{"formula": "α-Al₂O₃", "sg": "R-3c, rhombohedral", "case": "H interstitial defect, charge +1, no free-carrier scattering, 1e20 defects/cm³", "xc": "HSE06 (partly with r2SCAN force constants) + T-matrix and Boltzmann transport", "remark": "the same calculation in r2SCAN missed its lab check on dopants that give free carriers; the defect's scattering is probably a little low", "lattice thermal conductivity at 300 K (perpendicular to c) [W/(m K)]": 34.0, "lattice thermal conductivity at 300 K (along c) [W/(m K)]": 35.4}
{"formula": "CuCl adsorbed on the CH₃CH(CH₂)CH₃-precovered Al-terminated θ-CuAl₂(001) surface (3.4 CH₃CH(CH₂)CH₃/nm²)", "case": "1.46 nm² cell", "xc": "RPBE//rev-vdW-DF2", "remark": "the same calculation in rev-vdW-DF2 missed its lab check on clean surfaces; the surface itself rearranges", "adsorption energy (negative if bound) [eV]": -2.20}
{"formula": "thermal ALD of Mo on Mo(111) from MoOCl4, then CH3OH", "case": "doses: 10 Pa for 2 s then 100 Pa for 10 s, with 5 s purges", "xc": "a mean-field microkinetic model on optB88-vdW//rev-vdW-DF2 (worse than guessing on published processes)", "remark": "this model missed its lab check; saturation is unsure, as dense layers rebuild the surface; etching, with solid C favoured; that may be false, as this functional puts deposition too far uphill", "net Mo growth per cycle (300 °C) [atoms/nm²]": -1.5}
{"formula": "O atom adsorbed on Ir(111) at a F precoverage of 13.6 nm⁻²", "case": "1.03 nm² cell", "xc": "rev-vdW-DF2", "net Bader charge on the adsorbate [e]": -0.58, "work function change on adsorption [eV]": 0.05, "highest harmonic wavenumber of the adsorbate [cm-1]": 585}
{"formula": "4H-SiC", "case": "Y dopant on a C site, 4H polytype, quasi-cubic (k) C site, charge +2, 1 unpaired electron, Y relaxed off the site", "xc": "DFT-HSE06", "remark": "from a small supercell, whose images affect the defect strongly", "distance from Y to Si (the 3rd to 4th nearest Si among the neighbors of Y and of its starting site) [Å]": 2.65, "stretching force constant between Y and Si (the 3rd to 4th nearest Si among the neighbors of Y and of its starting site) [eV/Å²]": 8.5}
{"formula": "surface step CH₃CH(CH₃)CH₃(ads) → CH₃C(CH₃)CH₃(ads) + H(ads) on CsCl-structured RuSi(110) with mixed Ru/Si termination", "xc": "harmonic transition-state theory on optB88-vdW//rev-vdW-DF2", "remark": "the same calculation in rev-vdW-DF2 missed its lab check on barriers", "log10 of the forward rate constant in s⁻¹ (200 °C)": -1.5, "log10 of the forward rate constant in s⁻¹ (300 °C)": 0.9, "log10 of the forward rate constant in s⁻¹ (400 °C)": 2.6, "log10 of the backward rate constant in s⁻¹ (300 °C, per site at unit coverages)": 6.0, "log10 of the reaction probability per collision from the gas (300 °C)": -9.8}
{"formula": "clean C54-TiSi₂(001) slab", "case": "surface Si atom (bonded to 2 Si and 4 Ti, and to Mo of the adsorbate; 0.1 Å below the adsorbate-free surface's top heavy atom; one of 2 alike) beside reacted MoF6 (split into F4Mo (on Si and Ti) and 2 × F (on Ti)), coverage 0.64 per nm²", "xc": "r2SCAN on r2SCAN+rVV10 geometries", "remark": "the thin slab distorts; the surface is metastable, as it has a lower form; other products may be lower", "Bader charge of Si (ground state) [e]": -0.44, "Bader charge of Si (with the core hole, counting its charge) [e]": -1.07}
{"formula": "O_i in amorphous InGaZnO₄", "case": "at a site where it rests at charge 0 as a peroxide ion, with O bonded to Ga at 1.94 Å, In at 2.21 Å, and O bonded to In at 2.10 Å, Zn at 2.17 Å, Fermi level at the conduction band minimum, against ½O2", "xc": "HISS", "remark": "a learned potential made the glass; not checked against measurements, and a related check on crystals missed; a single hole may be bound too weakly; one site in one model", "formation energy (charge -1) [eV]": -0.27}
{"formula": "rhombohedral CaSi₂", "sg": "R-3m, rhombohedral", "case": "O interstitial defect", "xc": "DFT-r2SCAN", "relaxation volume (192-site supercell) [Å³]": 5.3, "distance from the defect atom to the nearest Si atom [Å]": 1.66, "Bader charge of the O defect atom [e]": -1.64}
{"formula": "the gas-phase dissociation MoF5(SH)⁻ → MoF5⁻ + SH", "xc": "ωB97M-V//ωB97X-D3(BJ)", "remark": "not checked against measurements; far from the other functionals", "dissociation energy at 0 K [eV]": 1.99}
{"formula": "amorphous HfO2 with 6.7 OH per nm²", "case": "reaction O-H* + Hf(NMe2)4 → O-Hf(NMe2)3* + HNMe2 (first ligand exchange), 1.19 nm² cell", "xc": "rev-vdW-DF2//r2SCAN+rVV10", "remark": "not checked against measurements; one patch of a glass that a learned potential made", "adsorption energy before reaction (negative if bound) [eV]": -1.83, "reaction energy (from the separated reactants to the separated products) [eV]": -1.76, "reaction energy (from the separated reactants to the separated products, at the best site found) [eV]": -2.04, "reaction energy (from the separated reactants to the adsorbed products, before desorption) [eV]": -2.69, "desorption energy of the gaseous product [eV]": 0.94}
{"formula": "TiBr₄ adsorbed on hydroxylated α-quartz SiO₂(0001) with 9.7 geminal OH groups per nm²", "case": "coverage 0.70 per nm², intact", "xc": "r2SCAN+rVV10", "deformation energy of the surface [eV]": 0.22, "deformation energy of the adsorbate [eV]": 0.42, "interaction energy of the deformed adsorbate and surface [eV]": -1.31, "nonlocal dispersion term of the adsorption energy [eV]": -0.43, "zero-point energy change on adsorption [eV]": 0.01, "highest harmonic wavenumber of the adsorbate [cm-1]": 370}
{"formula": "beta-Ga₂O₃", "case": "N dopant on an O site, charge 0, spin 1/2, on the O site with 3 Ga at a mean 1.87 Å, about Cs symmetry, nucleus: Ga with 6 O at 1.94 to 2.09 Å, 3.47 Å from the atom with the most spin", "xc": "PBEsol on HSE06 geometries", "quadrupole coupling eQVzz/h of ⁶⁹Ga [MHz]": 9.83, "net spin on the atom (in its Voronoi cell) [electrons]": -0.001}
{"formula": "B2 NiAl", "case": "Au dopant on a Ni site", "xc": "DFT-PBEsol", "remark": "not checked against measurements", "relaxation volume [Å³]": 8.6, "slope of the formation energy with tensile biaxial strain in the (001) plane [meV/%]": -64, "slope of the formation energy with tensile strain under uniaxial stress along [100] [meV/%]": -19}
{"formula": "polar o-ZrO₂ with 18.8% of the cations replaced by Yb and 4.69% of the O sites left vacant as compensation", "case": "stress-free, one quasi-random Zr26Yb6O61 cell, single domain, axis 1 the long one and 3 along the polarization as counted from fluorite", "xc": "r2SCAN+rVV10", "remark": "not checked against measurements; the polar phase is strongly distorted", "elastic constant C44 [GPa]": 63, "elastic constant C55 [GPa]": 63, "elastic constant C66 [GPa]": 73}
{"formula": "Al(N(CH₃)₂)Cl* on Al/Rh-terminated RhAl(110)", "xc": "optB88-vdW//rev-vdW-DF2", "remark": "the same calculation in rev-vdW-DF2 missed its lab check", "formation energy (against Al(s), CH4(g), NH3(g), HCl(g) and H2(g)) [eV]": -2.04}